Computed values

nitrided GeO2 on Ge(001), O atom (bonded to 1 P at 1.64 Å and 1 Ge at 1.75 Å with an angle of 120°; bonded to the added P; 5.2 Å into the amorphous GeO2 from the interface) at a Ge dangling bond (backed by three O) with P in place of the Ge (charge 0; 5.1 Å into the amorphous GeO2 from the interface) in a stack | r2SCAN ΔSCF on HSE06 geometries (remark: atoms' shifts narrowly missed their lab check; one small model of the interface) | ΔEB(O 1s) referenced to the average line position inside the a-GeO2 layer without the defect: 0.07 eV
N2O adsorbed on Ir(111) precovered with 1.9 (EtCp) per nm², 1.61 nm² cell | optB88-vdW//rev-vdW-DF2 (remark: the same calculation in rev-vdW-DF2 missed its lab check on clean surfaces; the clean surface's cell may differ in width) | weakening of adsorption relative to the clean surface (positive if weaker): -0.31 eV
a free-standing (111) film of 5 cation layers cut from polar orthorhombic (Pca21) ZrO2, polar axis c, with 4 × (O replaced by 2 F) on each face per 46 Å² cell | r2SCAN+rVV10 (remark: not checked against measurements; includes the effect of the field from its faces' net charge) | slab excess energy over the bulk crystal and isolated HF and H2O at 0 K, divided by the combined area of both faces: -1.045 J m-2 | relative energy ΔE with the bulk m-phase (P21/c) and isolated HF and H2O at 0 K as reference states: -263.7 meV per cation
amorphous indium gallium zinc oxide with an atomic ratio of In:Ga:Zn = 1:3:2, O atom (bonded to 1 In and 2 Ga; 3.65 Å from the defect) at an O vacancy with one H 3.6 Å away (charge -1; as H on metal; the missing O was bonded to 1 Ga and 3 Zn; the metals nearest to the vacant site are Zn at 1.2 Å, Ga at 1.6 Å, Zn at 2.4 Å, Ga at 3.0 Å and Ga at 3.5 Å) | r²SCAN (remark: not checked against measurements; a learned potential made the glass; metals trap two of the electrons, and in HSE06 such forms are almost never as stable as charge +1; without the cell's charged background, about 0.2 eV higher per unit of positive charge; with the core hole its sign may differ) | initial-state O 1s core-level binding energy shift relative to the O average in the defect-free film: 0.22 eV | initial-state O 1s core-level shift (CLS) from the same atom's binding energy in the pristine structure: 0.19 eV
SnF4 (001) surface, reaction Sn(CF3COO)3* + F* + CF3COOH(g) → Sn(CF3COO)4* + HF(g) at a top Sn atom (originally bonded to 6 F), cell area 1.65 nm² | rev-vdW-DF2//r2SCAN+rVV10 (remark: not checked against measurements; a state may be metastable) | ligand uptake energy (negative = exothermic): 0.52 eV
amorphous SiO2 surface at a coverage of 4.1 OH per nm², N atom (in a molecule with no bond to the surface; bonded to H and 2 C; accepting an H bond from O) of intact adsorbed HNEtMe, surface coverage 0.69 nm⁻² | r2SCAN ΔSCF on r2SCAN+rVV10 geometries (remark: not checked against measurements; one small patch, and a learned potential made the glass; the surface is metastable, as it has a lower form; at best metastable, as a reacted form is lower) | core-level N 1s binding-energy shift (relative to N bonded to H and 2 C in gaseous HNEtMe): 0.66 eV | initial-state part of the N 1s shift (relative to N bonded to H and 2 C in gaseous HNEtMe): 1.70 eV | final-state (screening) part of the N 1s shift (relative to N bonded to H and 2 C in gaseous HNEtMe): -1.04 eV
the reaction Ru(chd)(CO)3* + O* → Ru(cyclo[CH2CHCHCHCHCH])(CO)3* + OH* on Ru(10-15) precovered with 5.9 O per nm², 1.69 nm² cell, chd: 1,3-cyclohexadiene | rev-vdW-DF2 (remark: this method missed its lab check on clean surfaces' barriers; a ligand is bound by another atom than usual; the layer rearranges into a higher form than its reference, and a lower one may exist; an adsorbed state may be short-lived; the search may have missed a lower arrangement of the layer) | transition-state energy relative to the separately adsorbed reactants: 1.27 eV
RuSi (space group Pm-3m), in uniaxial strain normal to (100), lateral lattice held | r²SCAN (remark: run without spin, though a magnetic state lies lower at the highest stress) | energy relative to the unstrained structure at 1.2% tensile strain: 2.9 meV/atom | energy relative to the unstrained structure at 3% tensile strain: 17.3 meV/atom | energy relative to the unstrained structure at 6% tensile strain: 64.7 meV/atom | energy relative to the unstrained structure at 9% tensile strain: 135.1 meV/atom